First-principles data

At the DFT-PBEsol level, Hf2SiN [Immm, #71] shows a ρ_calc of 11.12 g/cm³, a nearest-neighbor distance averaged over all atoms of 2.054 Å, an a of 3.244 Å, a cell length b of 3.751 Å, a unit-cell parameter c of 9.793 Å and a ⟨d⟩ from the Si site to its 2 NNs of 1.875 Å. At the DFT-r2SCAN level, Ta4AlGe [I422] shows a ρ_calc of 13.53 g/cm³, a nearest-neighbor distance averaged over all atoms of 2.646 Å, an a of 6.283 Å, a unit-cell parameter c of 5.120 Å and a ⟨d⟩ from the Ge site to its 10 NNs of 2.663 Å. According to DFT-r2SCAN, Zn2HgMgSe4 [R3m, #160] has a ρ_calc of 5.525 g/cm³, a nearest-neighbor distance averaged over all atoms of 2.505 Å, an a of 4.137 Å, a unit-cell parameter c of 40.85 Å and a ⟨d⟩ from the Se site to its 4 NNs of 2.543 Å. At the rVV10 level, TaHf2S3Te3 [P3m1, #156] shows a ρ_calc of 7.316 g/cm³, a nearest-neighbor distance averaged over all atoms of 2.701 Å, an a of 3.726 Å, a unit-cell parameter c of 19.20 Å and a ⟨d⟩ from the Ta site to its 3 NNs of 2.532 Å. At the DFT-r2SCAN level, AlIn4N5 [I-4m2, #119] shows a ρ_calc of 6.405 g/cm³, a nearest-neighbor distance averaged over all atoms of 2.090 Å, an a of 3.435 Å, a unit-cell parameter c of 24.45 Å and a ⟨d⟩ from the N site to its 4 NNs of 2.112 Å. At the DFT-r2SCAN level, MoNbSi4C6 [Pmm2, #25] shows a ρ_calc of 4.532 g/cm³, a nearest-neighbor distance averaged over all atoms of 1.924 Å, an a of 3.140 Å, a cell length b of 3.158 Å, a unit-cell parameter c of 13.79 Å and a ⟨d⟩ from the Nb site to its 4 NNs of 2.074 Å. At the DFT-r2SCAN level, Li3PSe4 [I-42m] shows a ρ_calc of 3.315 g/cm³, a nearest-neighbor distance averaged over all atoms of 2.349 Å, an a of 5.927 Å, a unit-cell parameter c of 10.48 Å and a ⟨d⟩ from the Li site to its 4 NNs of 2.571 Å. According to DFT-r2SCAN, AlTaO4 [P2/c] has a ρ_calc of 7.497 g/cm³, a nearest-neighbor distance averaged over all atoms of 1.898 Å, an a of 4.524 Å, a cell length b of 5.456 Å, a unit-cell parameter c of 4.882 Å and a conventional unit-cell parameter β of 91.39 °. As measured, AlTaO4 (alumotantite, Pbcn) has a density of 7.47 g/cm³. According to DFT-r2SCAN, Ga2AuCuS4 [I-4, #82] has a ρ_calc of 5.528 g/cm³, a nearest-neighbor distance averaged over all atoms of 2.319 Å, an a of 5.468 Å, a unit-cell parameter c of 10.61 Å and a ⟨d⟩ from the Ga site to its 4 NNs of 2.297 Å. At the DFT-PBEsol level, RuFrF6 [R-3, #148] shows a ρ_calc of 4.779 g/cm³, a nearest-neighbor distance averaged over all atoms of 2.035 Å and a mean shortest distance from F to any other atom of 1.869 Å. At the DFT-PBEsol level, RuW2Ta [F-43m, #216] shows a ρ_calc of 17.31 g/cm³, a nearest-neighbor distance averaged over all atoms of 2.725 Å, an a of 6.294 Å and a ⟨d⟩ from the Ru site to its 8 NNs of 2.725 Å. At the DFT-HSE06 level, ZrTi2Pd3Si3 [P3m1] shows a ρ_calc of 6.351 g/cm³, a nearest-neighbor distance averaged over all atoms of 2.519 Å, an a of 4.173 Å, a unit-cell parameter c of 10.24 Å and a ⟨d⟩ from the Pd site to its 8 NNs of 2.557 Å. According to DFT-r2SCAN, hafnium monosulfide [I41md, #109] has a ρ_calc of 10.22 g/cm³, a nearest-neighbor distance averaged over all atoms of 2.598 Å, an a of 3.398 Å, a unit-cell parameter c of 11.85 Å and a closest interatomic contact involving hafnium of 2.598 Å. According to DFT-HSE06, AuAgY2Sr2Se6 [Amm2, #38] has a ρ_calc of 6.110 g/cm³, a nearest-neighbor distance averaged over all atoms of 2.739 Å, an a of 10.71 Å, a cell length b of 4.160 Å, a unit-cell parameter c of 13.81 Å and an average distance from Ag to its 4 nearest neighbors of 2.619 Å. At the DFT-r2SCAN level, LaGeTaO6 [P-31c, #163] shows a ρ_calc of 6.806 g/cm³, a nearest-neighbor distance averaged over all atoms of 1.973 Å, an a of 5.152 Å, a unit-cell parameter c of 10.37 Å and a ⟨d⟩ from the Ge site to its 6 NNs of 1.901 Å. According to DFT-r2SCAN, Al2CuRu3 [P4/mmm, #123] has a ρ_calc of 8.914 g/cm³, a nearest-neighbor distance averaged over all atoms of 2.566 Å, an a of 2.962 Å, a unit-cell parameter c of 8.936 Å and an average distance from the Ru site to the atoms in its nearest-neighbour shell of 2.650 Å. At the DFT-r2SCAN level, Bi3SbO2Se4 [Cm, #8] shows a ρ_calc of 7.250 g/cm³, a nearest-neighbor distance averaged over all atoms of 2.441 Å, an a of 15.70 Å, a cell length b of 4.015 Å, a unit-cell parameter c of 7.970 Å and a conventional unit-cell parameter β of 90.62 °. According to DFT-r2SCAN, La3In2Si [P-3m1] has a ρ_calc of 6.457 g/cm³, a nearest-neighbor distance averaged over all atoms of 3.249 Å, an a of 5.433 Å, a unit-cell parameter c of 6.784 Å and a ⟨d⟩ from the Si site to its 8 NNs of 3.279 Å. At the DFT-r2SCAN level, Cu3Au3Ti2ZrHf3 [Cmm2, #35] shows a ρ_calc of 12.04 g/cm³, a nearest-neighbor distance averaged over all atoms of 2.738 Å, an a of 4.714 Å, a cell length b of 14.15 Å, a unit-cell parameter c of 6.217 Å and an average distance from Ti to its 14 nearest neighbors of 3.041 Å. According to r²SCAN+rVV10, 1T-PdSe2 [P-3m1] has a ρ_calc of 7.355 g/cm³, a nearest-neighbor distance averaged over all atoms of 2.523 Å, an a of 3.750 Å, a unit-cell parameter c of 4.901 Å and a ⟨d⟩ from the Se site to its 3 NNs of 2.523 Å. In experiments on PdSe2 (distorted pyrite-type orthorhombic, Pbca), the density is 6.77 g/cm³. At the DFT-r2SCAN level, InNi2Pd [P4/mmm, #123] shows a ρ_calc of 10.15 g/cm³, a nearest-neighbor distance averaged over all atoms of 2.687 Å, an a of 3.835 Å, a unit-cell parameter c of 3.764 Å and a ⟨d⟩ from the In site to its 12 NNs of 2.695 Å. According to DFT-r2SCAN, GaCs2Cl5 [I4mm, #107] has a ρ_calc of 3.065 g/cm³, a nearest-neighbor distance averaged over all atoms of 2.620 Å, an a of 7.555 Å, a unit-cell parameter c of 9.736 Å and a ⟨d⟩ from the Ga site to its 5 NNs of 2.309 Å. According to r²SCAN+D3(BJ), Pt3SO5 [R3, #146] has a ρ_calc of 10.01 g/cm³, a nearest-neighbor distance averaged over all atoms of 2.064 Å, an a of 5.511 Å, an average distance from O to its 3 nearest neighbors of 2.056 Å and an average distance from S to its 3 nearest neighbors of 2.261 Å. At the DFT-r2SCAN level, Hg6S2TeSe3 [P1, #1] shows a ρ_calc of 7.728 g/cm³, a nearest-neighbor distance averaged over all atoms of 2.617 Å, an a of 7.534 Å, a cell length b of 7.536 Å, a unit-cell parameter c of 7.551 Å and an average distance from Se to its 4 nearest neighbors of 2.685 Å.